DFT results

With binary-encounter-Bethe (BEB) theory on Hartree-Fock orbitals with an ωB97M-V threshold, we obtain for gaseous ScH3 (name: scandium trihydride) (remark: not checked against measurements; Hartree-Fock's electronic state may differ from DFT's) a Maxwell-averaged electron ionisation rate coefficient ⟨σv⟩ at Te = 2 eV of 3.2e-16 m³/s, a Maxwell-averaged electron ionisation rate coefficient ⟨σv⟩ at Te = 3 eV of 2.3e-15 m³/s, a Maxwell-averaged electron ionisation rate coefficient ⟨σv⟩ at Te = 5 eV of 1.3e-14 m³/s and a Maxwell-averaged electron ionisation rate coefficient ⟨σv⟩ at Te = 10 eV of 5.5e-14 m³/s.
With binary-encounter-Bethe (BEB) theory on Hartree-Fock orbitals with an ωB97M-V threshold, we obtain for gaseous ZrOCl2 (name: dichlorooxozirconium) (remark: not checked against measurements; Hartree-Fock's electronic state may differ from DFT's) a Maxwell-averaged electron ionisation rate coefficient ⟨σv⟩ at Te = 2 eV of 1.7e-16 m³/s, a Maxwell-averaged electron ionisation rate coefficient ⟨σv⟩ at Te = 3 eV of 1.8e-15 m³/s, a Maxwell-averaged electron ionisation rate coefficient ⟨σv⟩ at Te = 5 eV of 1.4e-14 m³/s and a Maxwell-averaged electron ionisation rate coefficient ⟨σv⟩ at Te = 10 eV of 7.6e-14 m³/s.
With binary-encounter-Bethe (BEB) theory on Hartree-Fock orbitals with an ωB97M-V threshold, we obtain for gaseous IrCp(C4H6) (name: (butadiene)(cyclopentadienyl)iridium) (remark: not checked against measurements; Hartree-Fock's electronic state may differ from DFT's) a Maxwell-averaged electron ionisation rate coefficient ⟨σv⟩ at Te = 2 eV of 1.3e-15 m³/s, a Maxwell-averaged electron ionisation rate coefficient ⟨σv⟩ at Te = 3 eV of 8e-15 m³/s, a Maxwell-averaged electron ionisation rate coefficient ⟨σv⟩ at Te = 5 eV of 4.3e-14 m³/s and a Maxwell-averaged electron ionisation rate coefficient ⟨σv⟩ at Te = 10 eV of 2e-13 m³/s.
Calculations on gaseous AlH2(NHMe) (name: dihydrido(methylamido)aluminium) with binary-encounter-Bethe (BEB) theory on Hartree-Fock orbitals with an ωB97M-V threshold (remark: not checked against measurements) yield a Maxwell-averaged electron ionisation rate coefficient ⟨σv⟩ at Te = 2 eV of 2.8e-16 m³/s, a Maxwell-averaged electron ionisation rate coefficient ⟨σv⟩ at Te = 3 eV of 2.1e-15 m³/s, a Maxwell-averaged electron ionisation rate coefficient ⟨σv⟩ at Te = 5 eV of 1.3e-14 m³/s and a Maxwell-averaged electron ionisation rate coefficient ⟨σv⟩ at Te = 10 eV of 6.7e-14 m³/s.
Calculations on gaseous ZnH(CF3) (name: hydrido(trifluoromethyl)zinc) with binary-encounter-Bethe (BEB) theory on Hartree-Fock orbitals with an ωB97M-V threshold (remark: not checked against measurements) yield a Maxwell-averaged electron ionisation rate coefficient ⟨σv⟩ at Te = 2 eV of 6.2e-17 m³/s, a Maxwell-averaged electron ionisation rate coefficient ⟨σv⟩ at Te = 3 eV of 6.2e-16 m³/s, a Maxwell-averaged electron ionisation rate coefficient ⟨σv⟩ at Te = 5 eV of 5e-15 m³/s and a Maxwell-averaged electron ionisation rate coefficient ⟨σv⟩ at Te = 10 eV of 3.3e-14 m³/s.
With binary-encounter-Bethe (BEB) theory on Hartree-Fock orbitals with an ωB97M-V threshold, we obtain for gaseous OsF (name: osmium monofluoride) (remark: not checked against measurements; its ionization threshold is unsure; Hartree-Fock's electronic state may differ from DFT's) a Maxwell-averaged electron ionisation rate coefficient ⟨σv⟩ at Te = 2 eV of 2.8e-16 m³/s, a Maxwell-averaged electron ionisation rate coefficient ⟨σv⟩ at Te = 3 eV of 1.9e-15 m³/s, a Maxwell-averaged electron ionisation rate coefficient ⟨σv⟩ at Te = 5 eV of 1e-14 m³/s and a Maxwell-averaged electron ionisation rate coefficient ⟨σv⟩ at Te = 10 eV of 4.8e-14 m³/s.
Calculations on gaseous Sn(NH2)4 (name: tetraamidotin) with binary-encounter-Bethe (BEB) theory on Hartree-Fock orbitals with an ωB97M-V threshold (remark: not checked against measurements) yield a Maxwell-averaged electron ionisation rate coefficient ⟨σv⟩ at Te = 2 eV of 4.4e-16 m³/s, a Maxwell-averaged electron ionisation rate coefficient ⟨σv⟩ at Te = 3 eV of 3.2e-15 m³/s, a Maxwell-averaged electron ionisation rate coefficient ⟨σv⟩ at Te = 5 eV of 1.9e-14 m³/s and a Maxwell-averaged electron ionisation rate coefficient ⟨σv⟩ at Te = 10 eV of 9.7e-14 m³/s.
Calculations on gaseous HfMe3 (name: trimethylhafnium) with binary-encounter-Bethe (BEB) theory on Hartree-Fock orbitals with an ωB97M-V threshold (remark: not checked against measurements; Hartree-Fock's electronic state may differ from DFT's) yield a Maxwell-averaged electron ionisation rate coefficient ⟨σv⟩ at Te = 2 eV of 1.1e-15 m³/s, a Maxwell-averaged electron ionisation rate coefficient ⟨σv⟩ at Te = 3 eV of 5.5e-15 m³/s, a Maxwell-averaged electron ionisation rate coefficient ⟨σv⟩ at Te = 5 eV of 2.7e-14 m³/s and a Maxwell-averaged electron ionisation rate coefficient ⟨σv⟩ at Te = 10 eV of 1.2e-13 m³/s.
With binary-encounter-Bethe (BEB) theory on Hartree-Fock orbitals with an ωB97M-V threshold, we obtain for gaseous Mo(EtCp)(CO)2 (name: dicarbonyl(ethylcyclopentadienyl)molybdenum) (remark: not checked against measurements; its ionization threshold is unsure; Hartree-Fock's electronic state may differ from DFT's) a Maxwell-averaged electron ionisation rate coefficient ⟨σv⟩ at Te = 2 eV of 1.3e-15 m³/s, a Maxwell-averaged electron ionisation rate coefficient ⟨σv⟩ at Te = 3 eV of 7.3e-15 m³/s, a Maxwell-averaged electron ionisation rate coefficient ⟨σv⟩ at Te = 5 eV of 3.9e-14 m³/s and a Maxwell-averaged electron ionisation rate coefficient ⟨σv⟩ at Te = 10 eV of 1.8e-13 m³/s.
Calculations on gaseous Co(CO)2(NO)(N2) (name: dicarbonyl(dinitrogen)(nitrosyl)cobalt) with binary-encounter-Bethe (BEB) theory on Hartree-Fock orbitals with an ωB97M-V threshold (remark: not checked against measurements; its ionization threshold is unsure; Hartree-Fock's electronic state may differ from DFT's; spin-contaminated) yield a Maxwell-averaged electron ionisation rate coefficient ⟨σv⟩ at Te = 2 eV of 2.8e-16 m³/s, a Maxwell-averaged electron ionisation rate coefficient ⟨σv⟩ at Te = 3 eV of 1.8e-15 m³/s, a Maxwell-averaged electron ionisation rate coefficient ⟨σv⟩ at Te = 5 eV of 1.1e-14 m³/s and a Maxwell-averaged electron ionisation rate coefficient ⟨σv⟩ at Te = 10 eV of 6.2e-14 m³/s.
With binary-encounter-Bethe (BEB) theory on Hartree-Fock orbitals with an ωB97M-V threshold, we obtain for gaseous La(OMe) (name: methoxolanthanum) (remark: not checked against measurements; its ionization threshold is unsure; Hartree-Fock's electronic state may differ from DFT's) a Maxwell-averaged electron ionisation rate coefficient ⟨σv⟩ at Te = 2 eV of 7.1e-15 m³/s, a Maxwell-averaged electron ionisation rate coefficient ⟨σv⟩ at Te = 3 eV of 2.2e-14 m³/s, a Maxwell-averaged electron ionisation rate coefficient ⟨σv⟩ at Te = 5 eV of 6.2e-14 m³/s and a Maxwell-averaged electron ionisation rate coefficient ⟨σv⟩ at Te = 10 eV of 1.6e-13 m³/s.
Calculations on gaseous Sn(SiMe3)Cl3 (name: trichloro(trimethylsilyl)tin) with binary-encounter-Bethe (BEB) theory on Hartree-Fock orbitals with an ωB97M-V threshold (remark: not checked against measurements) yield a Maxwell-averaged electron ionisation rate coefficient ⟨σv⟩ at Te = 2 eV of 4e-16 m³/s, a Maxwell-averaged electron ionisation rate coefficient ⟨σv⟩ at Te = 3 eV of 3.9e-15 m³/s, a Maxwell-averaged electron ionisation rate coefficient ⟨σv⟩ at Te = 5 eV of 2.9e-14 m³/s and a Maxwell-averaged electron ionisation rate coefficient ⟨σv⟩ at Te = 10 eV of 1.6e-13 m³/s.
Calculations on gaseous HfOF (name: fluorooxohafnium) with binary-encounter-Bethe (BEB) theory on Hartree-Fock orbitals with an ωB97M-V threshold (remark: not checked against measurements; Hartree-Fock's electronic state may differ from DFT's) yield a Maxwell-averaged electron ionisation rate coefficient ⟨σv⟩ at Te = 2 eV of 4.2e-16 m³/s, a Maxwell-averaged electron ionisation rate coefficient ⟨σv⟩ at Te = 3 eV of 2.3e-15 m³/s, a Maxwell-averaged electron ionisation rate coefficient ⟨σv⟩ at Te = 5 eV of 1.2e-14 m³/s and a Maxwell-averaged electron ionisation rate coefficient ⟨σv⟩ at Te = 10 eV of 5e-14 m³/s.
Calculations on gaseous SnMe3(SiH3) (name: trimethyl(silyl)tin) with binary-encounter-Bethe (BEB) theory on Hartree-Fock orbitals with an ωB97M-V threshold (remark: not checked against measurements) yield a Maxwell-averaged electron ionisation rate coefficient ⟨σv⟩ at Te = 2 eV of 5.2e-16 m³/s, a Maxwell-averaged electron ionisation rate coefficient ⟨σv⟩ at Te = 3 eV of 4e-15 m³/s, a Maxwell-averaged electron ionisation rate coefficient ⟨σv⟩ at Te = 5 eV of 2.6e-14 m³/s and a Maxwell-averaged electron ionisation rate coefficient ⟨σv⟩ at Te = 10 eV of 1.3e-13 m³/s.
With binary-encounter-Bethe (BEB) theory on Hartree-Fock orbitals with an ωB97M-V threshold, we obtain for gaseous MoCl3(OiPr) (name: trichloro(isopropoxo)molybdenum) (remark: not checked against measurements; Hartree-Fock's electronic state may differ from DFT's) a Maxwell-averaged electron ionisation rate coefficient ⟨σv⟩ at Te = 2 eV of 3.2e-16 m³/s, a Maxwell-averaged electron ionisation rate coefficient ⟨σv⟩ at Te = 3 eV of 3e-15 m³/s, a Maxwell-averaged electron ionisation rate coefficient ⟨σv⟩ at Te = 5 eV of 2.3e-14 m³/s and a Maxwell-averaged electron ionisation rate coefficient ⟨σv⟩ at Te = 10 eV of 1.3e-13 m³/s.
Calculations on gaseous EtCOMe (name: 2-butanone) with binary-encounter-Bethe (BEB) theory on Hartree-Fock orbitals with an ωB97M-V threshold (remark: not checked against measurements) yield a Maxwell-averaged electron ionisation rate coefficient ⟨σv⟩ at Te = 2 eV of 1.6e-16 m³/s, a Maxwell-averaged electron ionisation rate coefficient ⟨σv⟩ at Te = 3 eV of 1.4e-15 m³/s, a Maxwell-averaged electron ionisation rate coefficient ⟨σv⟩ at Te = 5 eV of 1.1e-14 m³/s and a Maxwell-averaged electron ionisation rate coefficient ⟨σv⟩ at Te = 10 eV of 6.5e-14 m³/s.
Calculations on gaseous CuBr2 (name: copper dibromide) with binary-encounter-Bethe (BEB) theory on Hartree-Fock orbitals with an ωB97M-V threshold (remark: not checked against measurements; Hartree-Fock's electronic state may differ from DFT's) yield a Maxwell-averaged electron ionisation rate coefficient ⟨σv⟩ at Te = 2 eV of 3.9e-16 m³/s, a Maxwell-averaged electron ionisation rate coefficient ⟨σv⟩ at Te = 3 eV of 3.1e-15 m³/s, a Maxwell-averaged electron ionisation rate coefficient ⟨σv⟩ at Te = 5 eV of 1.9e-14 m³/s and a Maxwell-averaged electron ionisation rate coefficient ⟨σv⟩ at Te = 10 eV of 8.9e-14 m³/s.
Calculations on gaseous PMe2(NHtBu) (name: (tert-butylamino)dimethylphosphine) with binary-encounter-Bethe (BEB) theory on Hartree-Fock orbitals with an ωB97M-V threshold (remark: not checked against measurements) yield a Maxwell-averaged electron ionisation rate coefficient ⟨σv⟩ at Te = 2 eV of 6.4e-16 m³/s, a Maxwell-averaged electron ionisation rate coefficient ⟨σv⟩ at Te = 3 eV of 4.6e-15 m³/s, a Maxwell-averaged electron ionisation rate coefficient ⟨σv⟩ at Te = 5 eV of 2.8e-14 m³/s and a Maxwell-averaged electron ionisation rate coefficient ⟨σv⟩ at Te = 10 eV of 1.5e-13 m³/s.
Calculations on gaseous NiCl2(py) (name: dichloro(pyridine)nickel) with binary-encounter-Bethe (BEB) theory on Hartree-Fock orbitals with an ωB97M-V threshold (remark: not checked against measurements; Hartree-Fock's electronic state may differ from DFT's) yield a Maxwell-averaged electron ionisation rate coefficient ⟨σv⟩ at Te = 2 eV of 3.9e-16 m³/s, a Maxwell-averaged electron ionisation rate coefficient ⟨σv⟩ at Te = 3 eV of 3.5e-15 m³/s, a Maxwell-averaged electron ionisation rate coefficient ⟨σv⟩ at Te = 5 eV of 2.4e-14 m³/s and a Maxwell-averaged electron ionisation rate coefficient ⟨σv⟩ at Te = 10 eV of 1.3e-13 m³/s.
With binary-encounter-Bethe (BEB) theory on Hartree-Fock orbitals with an ωB97M-V threshold, we obtain for gaseous OsCl3 (name: osmium trichloride) (remark: not checked against measurements; Hartree-Fock's electronic state may differ from DFT's) a Maxwell-averaged electron ionisation rate coefficient ⟨σv⟩ at Te = 2 eV of 2.1e-16 m³/s, a Maxwell-averaged electron ionisation rate coefficient ⟨σv⟩ at Te = 3 eV of 2.1e-15 m³/s, a Maxwell-averaged electron ionisation rate coefficient ⟨σv⟩ at Te = 5 eV of 1.6e-14 m³/s and a Maxwell-averaged electron ionisation rate coefficient ⟨σv⟩ at Te = 10 eV of 8.9e-14 m³/s.
Calculations on gaseous Pd(OAc)2 (name: bis(acetato)palladium) with binary-encounter-Bethe (BEB) theory on Hartree-Fock orbitals with an ωB97M-V threshold (remark: not checked against measurements; Hartree-Fock's electronic state may differ from DFT's) yield a Maxwell-averaged electron ionisation rate coefficient ⟨σv⟩ at Te = 2 eV of 2.4e-16 m³/s, a Maxwell-averaged electron ionisation rate coefficient ⟨σv⟩ at Te = 3 eV of 2.2e-15 m³/s, a Maxwell-averaged electron ionisation rate coefficient ⟨σv⟩ at Te = 5 eV of 1.6e-14 m³/s and a Maxwell-averaged electron ionisation rate coefficient ⟨σv⟩ at Te = 10 eV of 1e-13 m³/s.
Calculations on gaseous BF2(NH3) (name: amminedifluoroboron) with binary-encounter-Bethe (BEB) theory on Hartree-Fock orbitals with an ωB97M-V threshold (remark: not checked against measurements) yield a Maxwell-averaged electron ionisation rate coefficient ⟨σv⟩ at Te = 2 eV of 4.4e-16 m³/s, a Maxwell-averaged electron ionisation rate coefficient ⟨σv⟩ at Te = 3 eV of 2e-15 m³/s, a Maxwell-averaged electron ionisation rate coefficient ⟨σv⟩ at Te = 5 eV of 8.5e-15 m³/s and a Maxwell-averaged electron ionisation rate coefficient ⟨σv⟩ at Te = 10 eV of 3.9e-14 m³/s.
With binary-encounter-Bethe (BEB) theory on Hartree-Fock orbitals with an ωB97M-V threshold, we obtain for gaseous GeH3Cl (name: chlorogermane) (remark: not checked against measurements) a Maxwell-averaged electron ionisation rate coefficient ⟨σv⟩ at Te = 2 eV of 1.6e-16 m³/s, a Maxwell-averaged electron ionisation rate coefficient ⟨σv⟩ at Te = 3 eV of 1.5e-15 m³/s, a Maxwell-averaged electron ionisation rate coefficient ⟨σv⟩ at Te = 5 eV of 1.1e-14 m³/s and a Maxwell-averaged electron ionisation rate coefficient ⟨σv⟩ at Te = 10 eV of 5.8e-14 m³/s.
With binary-encounter-Bethe (BEB) theory on Hartree-Fock orbitals with an ωB97M-V threshold, we obtain for gaseous SbO2F (name: fluorodioxoantimony) (remark: not checked against measurements) a Maxwell-averaged electron ionisation rate coefficient ⟨σv⟩ at Te = 2 eV of 4.4e-17 m³/s, a Maxwell-averaged electron ionisation rate coefficient ⟨σv⟩ at Te = 3 eV of 5.6e-16 m³/s, a Maxwell-averaged electron ionisation rate coefficient ⟨σv⟩ at Te = 5 eV of 5.1e-15 m³/s and a Maxwell-averaged electron ionisation rate coefficient ⟨σv⟩ at Te = 10 eV of 3.4e-14 m³/s.
Calculations on gaseous Ge(CF3) (name: (trifluoromethyl)germanium) with binary-encounter-Bethe (BEB) theory on Hartree-Fock orbitals with an ωB97M-V threshold (remark: not checked against measurements) yield a Maxwell-averaged electron ionisation rate coefficient ⟨σv⟩ at Te = 2 eV of 3.6e-16 m³/s, a Maxwell-averaged electron ionisation rate coefficient ⟨σv⟩ at Te = 3 eV of 2.1e-15 m³/s, a Maxwell-averaged electron ionisation rate coefficient ⟨σv⟩ at Te = 5 eV of 1e-14 m³/s and a Maxwell-averaged electron ionisation rate coefficient ⟨σv⟩ at Te = 10 eV of 4.8e-14 m³/s.
Calculations on gaseous Al(OH)3 (name: trihydroxoaluminium) with binary-encounter-Bethe (BEB) theory on Hartree-Fock orbitals with an ωB97M-V threshold (remark: not checked against measurements) yield a Maxwell-averaged electron ionisation rate coefficient ⟨σv⟩ at Te = 2 eV of 7.1e-17 m³/s, a Maxwell-averaged electron ionisation rate coefficient ⟨σv⟩ at Te = 3 eV of 8.1e-16 m³/s, a Maxwell-averaged electron ionisation rate coefficient ⟨σv⟩ at Te = 5 eV of 6.8e-15 m³/s and a Maxwell-averaged electron ionisation rate coefficient ⟨σv⟩ at Te = 10 eV of 4.3e-14 m³/s.
Calculations on gaseous MoH2 (name: molybdenum dihydride) with binary-encounter-Bethe (BEB) theory on Hartree-Fock orbitals with an ωB97M-V threshold (remark: not checked against measurements; Hartree-Fock's electronic state may differ from DFT's) yield a Maxwell-averaged electron ionisation rate coefficient ⟨σv⟩ at Te = 2 eV of 4.2e-16 m³/s, a Maxwell-averaged electron ionisation rate coefficient ⟨σv⟩ at Te = 3 eV of 2.8e-15 m³/s, a Maxwell-averaged electron ionisation rate coefficient ⟨σv⟩ at Te = 5 eV of 1.5e-14 m³/s and a Maxwell-averaged electron ionisation rate coefficient ⟨σv⟩ at Te = 10 eV of 6.1e-14 m³/s.
Calculations on gaseous [InH3]2 (name: indium trihydride dimer) with binary-encounter-Bethe (BEB) theory on Hartree-Fock orbitals with an ωB97M-V threshold (remark: not checked against measurements) yield a Maxwell-averaged electron ionisation rate coefficient ⟨σv⟩ at Te = 2 eV of 2.5e-16 m³/s, a Maxwell-averaged electron ionisation rate coefficient ⟨σv⟩ at Te = 3 eV of 2.2e-15 m³/s, a Maxwell-averaged electron ionisation rate coefficient ⟨σv⟩ at Te = 5 eV of 1.5e-14 m³/s and a Maxwell-averaged electron ionisation rate coefficient ⟨σv⟩ at Te = 10 eV of 7.4e-14 m³/s.
With binary-encounter-Bethe (BEB) theory on Hartree-Fock orbitals with an ωB97M-V threshold, we obtain for gaseous Co(CO)(NO)(N2) (name: carbonyl(dinitrogen)(nitrosyl)cobalt) (remark: not checked against measurements; its ionization threshold is unsure; Hartree-Fock's electronic state may differ from DFT's; spin-contaminated) a Maxwell-averaged electron ionisation rate coefficient ⟨σv⟩ at Te = 2 eV of 3.1e-16 m³/s, a Maxwell-averaged electron ionisation rate coefficient ⟨σv⟩ at Te = 3 eV of 1.8e-15 m³/s, a Maxwell-averaged electron ionisation rate coefficient ⟨σv⟩ at Te = 5 eV of 1e-14 m³/s and a Maxwell-averaged electron ionisation rate coefficient ⟨σv⟩ at Te = 10 eV of 5.6e-14 m³/s.
Calculations on gaseous SiCl3(NSi2H6) (name: trichloro(disilylamino)silane) with binary-encounter-Bethe (BEB) theory on Hartree-Fock orbitals with an ωB97M-V threshold (remark: not checked against measurements) yield a Maxwell-averaged electron ionisation rate coefficient ⟨σv⟩ at Te = 2 eV of 2.7e-16 m³/s, a Maxwell-averaged electron ionisation rate coefficient ⟨σv⟩ at Te = 3 eV of 2.9e-15 m³/s, a Maxwell-averaged electron ionisation rate coefficient ⟨σv⟩ at Te = 5 eV of 2.3e-14 m³/s and a Maxwell-averaged electron ionisation rate coefficient ⟨σv⟩ at Te = 10 eV of 1.3e-13 m³/s.
Calculations on gaseous Ni(EtCp)F (name: (ethylcyclopentadienyl)fluoronickel) with binary-encounter-Bethe (BEB) theory on Hartree-Fock orbitals with an ωB97M-V threshold (remark: not checked against measurements; its ionization threshold is unsure; Hartree-Fock's electronic state may differ from DFT's) yield a Maxwell-averaged electron ionisation rate coefficient ⟨σv⟩ at Te = 2 eV of 4.4e-16 m³/s, a Maxwell-averaged electron ionisation rate coefficient ⟨σv⟩ at Te = 3 eV of 3.2e-15 m³/s, a Maxwell-averaged electron ionisation rate coefficient ⟨σv⟩ at Te = 5 eV of 2e-14 m³/s and a Maxwell-averaged electron ionisation rate coefficient ⟨σv⟩ at Te = 10 eV of 1.1e-13 m³/s.
With binary-encounter-Bethe (BEB) theory on Hartree-Fock orbitals with an ωB97M-V threshold, we obtain for gaseous MoCl3(NH2) (name: amidotrichloromolybdenum) (remark: not checked against measurements; Hartree-Fock's electronic state may differ from DFT's) a Maxwell-averaged electron ionisation rate coefficient ⟨σv⟩ at Te = 2 eV of 3e-16 m³/s, a Maxwell-averaged electron ionisation rate coefficient ⟨σv⟩ at Te = 3 eV of 2.6e-15 m³/s, a Maxwell-averaged electron ionisation rate coefficient ⟨σv⟩ at Te = 5 eV of 1.9e-14 m³/s and a Maxwell-averaged electron ionisation rate coefficient ⟨σv⟩ at Te = 10 eV of 1e-13 m³/s.